Nb$_3$VSe$_8$ (space group P3m1, no. 156), neutral vanadium antisite on the Nb site (site 3 of 3), simulation box of 36 atoms by PBE+D3(BJ) → D(E) averaged from about 0.4 eV below to about 0.4 eV above E$_F$ 0.617 states/eV per atom, spin polarization P close to the Fermi level -11.36 %, net spin magnetic moment per cell 5.136 μB, maximum spin magnetic moment on a single atom 0.998 μB
BaIn$_4$ (space group I4/mmm, no. 139) by DFT-PBEsol → D(E) averaged from about 0.4 eV below to about 0.4 eV above E$_F$ 0.312 states/eV per atom